## hexagonal Ir3 Y2 Zr1 (10-10) (P63/mmc, no. 194), 9.8 Å film
r2SCAN+SOC results
density of states within about 0.2 eV of the Fermi energy: 0.648 states/eV per atom

## monoclinic Au1 Ba1 Sb1 Se3 (P21/m, no. 11), Cd-for-Sb substitution (CdSb), 1 in 4
r2SCAN+SOC results
density of states within about 0.4 eV of the Fermi energy: 0.098 states/eV per atom